Simulation summary

AgCaAs$_2$ (P4/nmm, no. 129)
functional: PBEsol
average DOS within approximately ±0.2 eV of the Fermi level: 0.606 states/eV per atom

Ga$_4$PAsSb$_2$ (Cm, no. 8), +2.25% shear strain between [001] and [010]
functional: r2SCAN
remark: doubtful: the k-mesh, or the interpolation on it, may be too coarse
average DOS within approximately ±0.2 eV of the Fermi level: 0.015 states/eV per atom

W$_5$Ti$_4$Ta (P4/mmm, no. 123)
functional: r2SCAN+D3(BJ)+SOC
average DOS within approximately ±0.2 eV of the Fermi level: 1.440 states/eV per atom

Ag$_3$Ru$_4$Ir (P3m1, no. 156), on the lattice of IrCo4Ag3
functional: PBEsol
average DOS within approximately ±0.2 eV of the Fermi level: 0.629 states/eV per atom